Simulation summary

- Ta(111) surface in Pm-3n, cubic: r2SCAN+rVV10 γ_surf 3.12 J/m² [lab value: Ta (bcc, Im-3m): mean surface energy 2.9 J/m² (best value, extrapolated to 0 K)]
- Ag13Ga5(20-3) surface in Pm, monoclinic: DFT (r2SCAN) γ_surf 0.92 J/m²
- Cs3TiTe3(11-1) surface in C2/m, monoclinic: DFT (r2SCAN) ΔE_ads of undissociated H2 at the r²SCAN level -0.07 eV
- BaGd2NiO5 in Immm, orthorhombic: hybrid DFT (HSE06) calculated bandgap energy 3.57 eV
- Ti2MoIn(001) surface in P4/mmm, tetragonal: DFT (r2SCAN) γ_surf 1.60 J/m²
- monoclinic HfO2 in P21/c: derived from HSE06, and from the study of doping limits (r2SCAN, against HSE06's band edges) width of the Fermi-level window between the doping limits 4.91 eV
- Tl2CdGeTe4 in I-42m: r2SCAN+rVV10 modulus of rigidity 13 GPa, elastic modulus (E) 35 GPa
- ZnSb4Te7 in P-3m1, trigonal: vdW-DF3-opt2 volume per atom 30.9 Å3/atom
- La2MnSb4 in P-4m2, tetragonal: r2SCAN+rVV10 modulus of rigidity 30 GPa, elastic modulus (E) 77 GPa
- MgZnGeS4 in I-4, tetragonal: DFT (r2SCAN) volume per atom 21.8 Å3/atom
- ordered Ba0.5Sr0.5HfO3 in Fm-3m, cubic: DFT (r2SCAN) E_form -3.63 eV atom⁻¹
- GaAl3Sb4 in P-43m, Ag on Al's site: r2SCAN+rVV10, against HSE06's band edges acceptor ionization energy 0.22 eV, ionisation energy of the defect's deepest level with respect to the closer band edge 0.56 eV
- Ag2HgGeS4 in Pc, monoclinic: DFT (r2SCAN) modulus of rigidity 15 GPa, elastic modulus (E) 41 GPa
- orthorhombic MgGeN2, C substituting for N (CN): the study of a defect (r2SCAN+rVV10, against HSE06's band edges) ΔEf of the defect at midgap under optimal growth conditions for its formation 2.55 eV
- ScTi2Pb in Cmcm, orthorhombic: DFT-PBEsol crystal density 7.07 g/cm³, decomposition energy ΔEd (compound minus competing phases) -21 meV/atom, N(EF) 0.67 per eV per atom
- Ti15MoS32 in R-3m, rhombohedral: DFT (r2SCAN) bulk modulus B 52 GPa
- InAl3P4 in P-43m: hybrid DFT (HSE06) net magnetization 0.00 Bohr magnetons per atom
- NiSi3P4 in I-42m, tetragonal: DFT (r2SCAN) ε∞ (r2SCAN) 16.02
- ScNi3As2 in C2/m, (11-3) surface: RPBE ΔE_OH* (RPBE) -0.82 eV, RPBE-calculated chlorine adsorption energy ΔE_Cl* -1.43 eV, E_ads(Cl) − E_ads(OH) (RPBE) -0.617 eV
- K3Si(NO3)F6 in P63/mmc, hexagonal: r2SCAN+rVV10 crystal density 2.88 g/cm³, decomposition energy ΔEd (compound minus competing phases) -6 meV/atom, atomization energy per atom 4.48 eV atom⁻¹
- rutile SnO2 in P42/mnm, Ga on Sn's site: the study of a defect (r2SCAN, against HSE06's band edges, with one trapped carrier's self-interaction removed) ΔEf of the defect at midgap under optimal growth conditions for its formation 1.63 eV
- La3Bi5O12 in I-43m, cubic: the study of doping limits (r2SCAN, against HSE06's band edges) n-type dopability limit below the conduction-band minimum (CBM) 0.96 eV, p-type Fermi-level pinning energy above the valence-band maximum 1.08 eV
- SiS in Pnma, orthorhombic: hybrid DFT (HSE06) calculated lowest direct bandgap 1.39 eV
- As2Te2Se in R-3m, rhombohedral, Br at an interstitial site (Br_i): the study of a defect (r2SCAN+rVV10, against HSE06's band edges) ΔEf of the defect at midgap under optimal growth conditions for its formation 2.30 eV, midgap interstitial formation energy E_form relative to the elemental phase 1.22 eV
- Sr2Mg12Pd7 in P-6, hexagonal: r2SCAN+rVV10 particle elongation (Gibbs–Wulff construction) 1.04, flatness of the crystal's equilibrium form 1, fraction of the Wulff shape covered by the predominant {hkl} family 46 %, surface energy weighted by Wulff facet area fractions 1.015 J/m², nanoparticle formation energy (size 5 nm) -0.325 eV atom⁻¹, ECS sphericity 0.96
- In5Te in Cm, monoclinic: DFT (r2SCAN) crystal density 6.65 g/cm³, atomization energy per atom 2.47 eV atom⁻¹, N(EF) 0.41 per eV per atom
- ThAg8Al4 in I4/mmm, tetragonal: DFT (r2SCAN) E_form -0.06 eV atom⁻¹
- TaNi2Te3 in P21/m, monoclinic: r2SCAN+rVV10 particle elongation (Gibbs–Wulff construction) 1.46, flatness of the crystal's equilibrium form 3.265, fraction of the Wulff shape covered by the predominant {hkl} family 61 %, surface energy weighted by Wulff facet area fractions 0.40 J/m², nanoparticle formation energy (size 5 nm) -0.279 eV atom⁻¹, ECS sphericity 0.68
- RhSbAs(100) surface in P21/c, monoclinic: DFT (r2SCAN) vacuum work function 4.86 eV
- Zr4GaC3(10-10) surface in P63/mmc, hexagonal, slab: large: DFT (r2SCAN) E_ads(O) from r2SCAN -2.388 eV
- Zr5Hg3(101) surface in I4/mcm, tetragonal: DFT (r2SCAN) vacuum work function 3.79 eV
- Ti4TaC4 in C2/m, (31-2) surface: DFT (r2SCAN) ΔE_ads of undissociated NH3 at the r²SCAN level -1.02 eV